Calculated properties

second intermediate in Si–N bond cleavage of Si(CH<sub>3</sub>)<sub>2</sub>(NH<sub>2</sub>)-NHSiH<sub>3</sub> (SiCN cluster model) by H<sub>3</sub>PO<sub>4</sub> in water, 3 further explicit waters, etchant at 1 mol/L, associative path; at this point: adduct / ωB97M-V/SMD//B3LYP-D4 / Wiberg bond index of the Si–N bond to the leaving group: 0.38 / IAO partial charge of the central Si: 1.59 e / q<sub>IAO</sub>(leaving N): -0.94 e / Si-O WBO (newly formed bond): 0.66
amorphous porous organosilicate (SiCOH) with a 2:3 molar ratio of methyl groups to silicon (Si<sub>27</sub>C<sub>18</sub>O<sub>45</sub>H<sub>54</sub> structural model), one NH3 molecule, static geometry at the minimum-energy site of one simulation cell, centre 2.71 Å from the closest atom of the guest-free glass, closest contact H···H = 2.30 Å / r2SCAN+rVV10 (remark: the glass is a bond-switching model) / ω<sub>harm</sub> of the guest (7th highest mode, fixed host): 250 cm-1 / ω<sub>harm</sub> of the guest (8th highest mode, fixed host): 210 cm-1 / ω<sub>harm</sub> of the guest (9th highest mode, fixed host): 150 cm-1 / ω<sub>harm</sub> of the guest (10th highest mode, fixed host): 100 cm-1 / ω<sub>harm</sub> of the guest (11th highest mode, fixed host): 80 cm-1
[Sn(HO<sub>2</sub>)<sub>2</sub>(OH)<sub>2</sub>(H<sub>2</sub>O)<sub>2</sub>]⁰(aq), octahedral, singlet, ligand bound by 2 O, protonated at O ×2; ligand, in any protonation state: peroxide / B3LYP-D4/C-PCM with no outer waters / r(O–H) for the most positive H: 0.973 Å / vibrational ZPE: 288.3 kJ/mol / coordination number of Sn: 6
amorphous Al2O3 with 7.2 F per nm², surface Al atom (bonded to F and 4 O, and to O of the adsorbate; 1.8 Å below the adsorbate-free surface's top heavy atom) beside intact adsorbed CoCp(CO)2, coverage 0.90 per nm² / HSE06 ΔSCF on r2SCAN+rVV10 geometries (remark: its lab check passed, but had no case like this; one small patch, and a learned potential made the glass; the surface is metastable, as it has a lower form; its calibration, in a metal, may not carry over; a bond of the surface opens) / Al 2p3/2 XPS binding energy referred to the vacuum level of the surface before adsorption and calibrated to a single measured peak: 81.79 eV
CsCl-type RhBe, crystal structure from r2SCAN / r2SCAN + spin-orbit coupling / ballistic conductance per unit area across the (001) plane: 1.37 ×10¹⁵ S/m² / ballistic conductance per unit area across the (110) plane: 1.38 ×10¹⁵ S/m² / ballistic conductance per unit area across the (111) plane: 1.40 ×10¹⁵ S/m²
gas-phase reaction Ni(EtCp)2 + NH3 → Ni(EtCp)(NH2) + EtCpH / PBE0-D3(BJ) / size of the imaginary frequency along the reaction coordinate at the transition state: 524 cm-1 / N-H distance of the breaking bond at the TS: 1.600 Å / Ni-C distance of the breaking bond at the TS: 3.300 Å / C···H separation in the TS structure for the nascent bond: 1.221 Å / Ni···N separation in the TS structure for the nascent bond: 1.908 Å
the gas-phase reaction SiCl2(NH2)2 → SiCl2(NH2) + NH2 / a collision-limit estimate on ωB97M(2)//PBE0-D3(BJ) (remark: not checked against measurements) / log10 of an upper bound on the high-pressure rate constant in s⁻¹ at 200 °C: -33.2 / log10 of an upper bound on the high-pressure rate constant in s⁻¹ at 300 °C: -24.1 / log10 of an upper bound on the high-pressure rate constant in s⁻¹ at 400 °C: -17.8
rhodium metal (Rh) (space group Fm-3m), uniaxial tension along [111] superimposed on a constant hydrostatic pressure of 8 GPa, other stress components relaxed, stress and strain relative to the hydrostatic state / DFT (PBEsol) (remark: not checked against measurements; in r2SCAN an instability sets in before the peak) / theoretical tensile strength, taken at the first true-stress peak: 50.1 GPa / engineering tensile strain at peak stress: 22.5 %